First-principles data

## amorphous In-Ga-Zn oxide (In:Ga:Zn = 1:1:2), O atom (bonded to 3 In and 1 Zn at 1.91 to 2.25 Å), defect-free, quenched sample 5
HSE06 on r2SCAN geometries results
remark: such values missed their lab check; a learned potential made the glass
¹⁷O NMR quadrupolar coupling parameter C_Q: -0.86 MHz

## GaN (hexagonal, P63mc) with 6.25% Zn occupancy on the Ga site (2.7×10²¹ cm⁻³), neutral dopants in a periodic supercell, undoped r2SCAN lattice parameters, without SOC
DFT-r2SCAN results
remark: the same calculation in HSE06 missed its lab check
Burstein–Moss shift of the undoped host at the same hole concentration in the rigid-band approximation: 0.492 eV
rigid-band optical mass of the undoped host at the same hole density: 1.44 m_0
unscreened free-carrier plasma energy from rigid emptying of the undoped host's valence bands to the same hole concentration: 1.62 eV